Calculated properties

We ran r2SCAN meta-GGA on Y<sub>2</sub>Be<sub>2</sub>O<sub>5</sub> (C2/c, #15) and found that its energy of formation is -3.40 eV per atom.

We ran r2SCAN+rVV10 on GaCaBaSbO6 (R3, rhombohedral) and found that its energy of formation is -2.48 eV per atom.

When PbSnP<sub>2</sub>S<sub>6</sub> (P2<sub>1</sub>, #4) is calculated with r2SCAN meta-GGA, the energy of formation is -0.48 eV per atom.

When SrRuGe<sub>3</sub> (I4mm, #107) is calculated with r2SCAN meta-GGA, the energy of formation is -0.42 eV per atom.

We ran r2SCAN meta-GGA on Sc<sub>6</sub>Ti<sub>20</sub>IrN<sub>27</sub> (Fm-3m, #225) and found that its energy of formation is -1.87 eV per atom.

We ran r2SCAN meta-GGA on Li<sub>6</sub>Sr<sub>2</sub>PbO<sub>6</sub> (R-3, #148) and found that its energy of formation is -2.06 eV per atom.

We ran r2SCAN+rVV10 on CdAlSiP<sub>3</sub> (P2<sub>1</sub>, #4) and found that its energy of formation is -0.42 eV per atom.

When Ta<sub>3</sub>ZnSi<sub>5</sub> (C2, #5) is calculated with DFT-LDA, the energy of formation is -0.44 eV per atom.

When KCr<sub>22</sub>S<sub>36</sub> (P-1, #2) is calculated with r2SCAN+U, the energy of formation is -0.82 eV per atom.

We ran r2SCAN meta-GGA on TlCa<sub>4</sub>Ti<sub>2</sub>Ta<sub>3</sub>O<sub>16</sub> (P2<sub>1</sub>/c, #14) and found that its energy of formation is -3.19 eV per atom.

We ran r2SCAN meta-GGA on SrPd2As2 (I4/mmm) and found that its energy of formation is -0.84 eV per atom.

We ran r2SCAN meta-GGA on TaNbPb (P4/nmm, #129) and found that its energy of formation is 0.16 eV per atom.

When ordered Sc<sub>3</sub>Zr<sub>1.5</sub>Ti<sub>3.5</sub>N<sub>8</sub> (R-3m, #166) (spin polarization neglected) is calculated with r2SCAN meta-GGA, the energy of formation is -2.02 eV per atom.

We ran r2SCANh on Mg16TcAs7N24 (Pm) and found that its energy of formation is -0.65 eV per atom.

When K<sub>2</sub>Li<sub>2</sub>NbAlAs<sub>4</sub> (C222, #21) is calculated with r2SCAN meta-GGA, the energy of formation is -0.70 eV per atom.

We ran r2SCAN meta-GGA on Ni2Cu4Ag4Al5 (I4/mmm) and found that its energy of formation is -0.27 eV per atom.